[r2SCAN+SOC] RbMnCl2F (P4/mmm): orbital magnetic moment of manganese with spins along c = 0.004 μB, orbital moment μL of Mn for spins parallel to the a axis = 0.003 μB
[r2SCAN] triclinic Cu₂InAlSe₂S₂ (P1): one-dimensional rms displacement of Cu atoms at 0 K = 0.054 Å, one-dimensional rms displacement of In atoms at 0 K = 0.041 Å, one-dimensional rms displacement of Al atoms at 0 K = 0.052 Å, one-dimensional rms displacement of Se atoms at 0 K = 0.042 Å, one-dimensional rms displacement of S atoms at 0 K = 0.050 Å
[r2SCAN] orthorhombic PtAg₅ (Cmmm): platinum electric field gradient (Vzz) = -1.10 ×10²¹ V/m², η of the EFG at Pt = 0.78
[r2SCAN] 1:2 ordered perovskite Ba₃CaTa₂O₉: electron polaron effective mass = 1.6 m_0
[r2SCAN] CuRuTaO6 (Pc): magnon energy bandwidth = 129 meV, lowest magnon velocity = 16 km s⁻¹
[HSE06] rhombohedral TlBiS₂ (R3̄m), Tl antisite on the Bi site (remark: further charges may be stable): trap level Et − Ev (0/2-) = 0.38 eV, trap depth Ec − Et (0/2-) = 0.45 eV
[r2SCAN+rVV10 with HSE06 band edges] Bi₂MoO₆(100) [Pca2₁] with a Pb₂ZrTiO₆(100) [I4mm] [perovskite (110)] overlayer: valence band lineup (Pb₂ZrTiO₆ measured from Bi₂MoO₆) = 0.39 eV, conduction band lineup (Pb₂ZrTiO₆ measured from Bi₂MoO₆) = 0.46 eV
[r2SCAN] rhombohedral BaLa₂Ru (R3m): current spin polarisation P = 52 %